First-principles data

BaPd2Si2 in P4/nmm was studied in HSEsol, where its calculated bandgap equals 0.00 eV. Within HSE06, AgIn2AsS2 in I-4m2 is found to have a calculated bandgap of 0.81 eV.